crystal, system, functional, remark, isotropic ¹¹B hyperfine coupling a [MHz], axial ¹¹B hyperfine coupling b (A∥ = a + 2b) [MHz]
c-BN, "B vacancy paired with a C dopant on a B site, charge -1, spin 1/2, about Cs symmetry, nucleus: B with 4 N at 1.51 to 1.59 Å, 1.51 Å from the atom with the most spin", HSE06, in a test radical the isotropic part was over 25% off the all-electron value, -19.5, 2.79